First-principles data

GdRu₂GeC [#63]
functional: PBEsol
density of electronic states g(E) within roughly 0.2 eV on either side of the Fermi level: 0.561 states/eV per atom
spin polarization P close to the Fermi level: -2.26 %
largest atomic spin magnetic moment: 6.889 Bohr magnetons

1T-zirconium(IV) telluride, +2% uniaxial strain along [11-20], other dimensions held
functional: r2SCAN+D3(BJ)
density of electronic states g(E) within roughly 0.2 eV on either side of the Fermi level: 0.203 states/eV per atom
avg. Fermi velocity v_F: 3.584 10⁵ m/s
total energy per atom referenced to zero strain: 2.807 meV per atom
uniaxial stress (tension positive): 1.453 GPa